the reaction Rh(acac)(cod)* + O* → Rh(CH3C(O)CHC(CH2)O)(cod)* + OH* on Rh(211) (acac: acetylacetonate, cod: 1,5-cyclooctadiene) was studied in r2SCAN+rVV10//rev-vdW-DF2 (remark: this method puts whole depositions too far uphill; the slab's lower magnetic state isn't used), where its reaction energy (each species adsorbed separately) equals -0.74 eV.